* MnTaSe3 (P21/m): hybrid DFT (HSE06) net spin moment 0.00 μ_B/atom